First-principles data

With r2SCAN+rVV10, we obtain for C10H4Cl5NO2S in P-1 (-1% [001] uniaxial strain) a mean electron effective mass of 4.82 m_e. Calculations on pseudocubic Si3P4 in P-43m with r2SCAN meta-GGA yield a mean electron effective mass of 0.38 m_e. Calculations on Au2CdSiS4 in I-42m with r2SCAN meta-GGA yield a mean electron effective mass of 0.11 m_e. Calculations on cubic CdS in F-43m ([110]–[001] shear strain: +2.25%) with LDA (VWN) yield a mean electron effective mass of 0.09 m_e. As measured, unstrained CdS (phase not stated) has an electron mass of 0.2 m_e (isotropic). With HLE17, we obtain for CdHfO3 in R-3 (at the lattice parameters of CaHfO3) a mean electron effective mass of 0.52 m_e. Calculations on palmierite-type Sr3V2O8 (uniaxially strained by +1.5% along [1-100], zero transverse strain) with r2SCAN meta-GGA (remark: doubtful) yield a mean electron effective mass of 2.21 m_e. Calculations on SiC in P3m1 with HSE06 hybrid DFT yield a mean electron effective mass of 0.34 m_e. Experiment gives SiC (phase not stated) an electron mass of 0.6 m_e (mean value). With TASK, we obtain for Ne in Im-3m a mean electron effective mass of 0.79 m_e. Experiment gives Ne (solid, Fm-3m) an electron mass of 0.5 m_e (from Wannier series of methyl iodide impurity, impurity absorption spectra). Calculations on Mg2Zn4Se5S in P1 with HSE06 hybrid DFT yield a mean electron effective mass of 0.16 m_e. Calculations on BaAg2SiS3Se in Cmm2 with mBJ yield a mean electron effective mass of 0.31 m_e. Calculations on Na2MgGeS4 in I-42m with DFT (PBEsol) yield a mean electron effective mass of 0.56 m_e. Calculations on RbKH2S2O6 in P1 (+3% [001] uniaxial strain) with DFT (PBEsol) yield a mean electron effective mass of 1.44 m_e. With r2SCAN meta-GGA, we obtain for Ca2ScBiO6 in R-3 a mean electron effective mass of 0.77 m_e. Calculations on K2InBr4Cl in I4mm with MVS yield a mean electron effective mass of 0.59 m_e. Calculations on moganite (SiO2) in C2/c (+3% shear strain between [010] and [001]) with r2SCAN meta-GGA yield a mean electron effective mass of 0.50 m_e. In the lab, SiO2 (amorphous) shows an electron mass of 0.5 m_e (film, tunnelling effective mass, thermally grown thin oxide, Fowler-Nordheim tunnelling). With r2SCAN+D3(BJ), we obtain for ruthenocene (C10H10Ru) ([100]–[001] shear strain: +1.5%) a mean electron effective mass of 1.35 m_e. Calculations on Li2AlH5 in P4/mmm with PBEsol+SOC yield a mean electron effective mass of 0.66 m_e. With DFT (PBEsol), we obtain for Pb3Be3S2Se4 in Cm (-0.75% [010] uniaxial strain) (remark: doubtful) a mean electron effective mass of 0.77 m_e. With HSE06+D3, we obtain for C30H18 in P21/c (under 2 GPa pressure) a mean electron effective mass of 1.70 m_e. With HSE06 hybrid DFT, we obtain for YCuS2 in P3m1 a mean electron effective mass of 0.79 m_e. With r2SCAN+rVV10+SOC, we obtain for C6H6INO in P21 (under 1 GPa pressure) (remark: doubtful) a mean electron effective mass of 3.89 m_e. Calculations on AlAsSiS in P3m1 (biaxially strained by +1% in the (0001) plane) with rMGGAC yield a mean electron effective mass of 0.60 m_e. Calculations on Rb3ReO4 in Imm2 (at the lattice parameters of Cs3ReO4) with r2SCAN meta-GGA yield a mean electron effective mass of 2.03 m_e. With TASK, we obtain for LaSH in P-6m2 (at 6 GPa) a mean electron effective mass of 0.42 m_e. With HLE17, we obtain for In3BP2As2 in Cmm2 a mean electron effective mass of 0.05 m_e. Calculations on C18H16Cl2N4O2S2 in P-1 with r2SCAN+rVV10 (remark: doubtful) yield a mean electron effective mass of 2.36 m_e. With HSE12, we obtain for CsAgO2 in Pmmm a mean electron effective mass of 0.91 m_e. With DFT-LDA, we obtain for open-framework Si (Si24) (uniaxially strained by +1.6% along [001], zero transverse strain) (remark: doubtful: the result may have an error that comes from the set-up or the analysis) a mean electron effective mass of 0.28 m_e. As measured, unstrained Si (phase not stated) has an electron mass of 0.19 m_e (smallest effective mass). With r2SCAN meta-GGA, we obtain for SnGe2SiO8 in Cmmm (+0.8% [010] uniaxial strain) a mean electron effective mass of 0.28 m_e. Calculations on CH3Cl3Sn in Pnma with r2SCAN+D3(BJ) yield a mean electron effective mass of 0.74 m_e. Calculations on BiAlB2O6 in C2 ([100]–[010] shear strain: +1.12%) with DFT (PBEsol) yield a mean electron effective mass of 0.85 m_e. Calculations on Ga5P2AsSb2 in I-4m2 with r2SCAN meta-GGA yield a mean electron effective mass of 0.07 m_e.